Calculated properties

When Ba$_2$ZrTiO$_6$ (space group Fm$\bar{3}$m, No. 225) (initial structure: R3m) is calculated with GGA-PBEsol, the energy of formation is -3.31 eV per atom. We ran MS2 on HfTiVN$_3$ (space group P3m1, No. 156) (under biaxial strain of +0.8% in the (10$\bar{1}$0) plane) and found that its density of states within about 0.2 eV of the Fermi level is 0.487 states/eV per atom. We ran GGA-PBEsol on silicon carbide (space group P$\bar{6}$m2, No. 187) (uniaxially strained by +2% along [1$\bar{1}$00], zero transverse strain) (remark: doubtful) and found that its hole mass (harmonic mean over directions) is 0.717 m_e. Experiment gives unstrained SiC (phase not stated) a hole mass of 1 m_e. When Hf$_3$WO$_8$ (space group P$\bar{4}$m2, No. 115) is calculated with SCAN, the density of states within about 0.4 eV of the Fermi level is 0.304 states/eV per atom.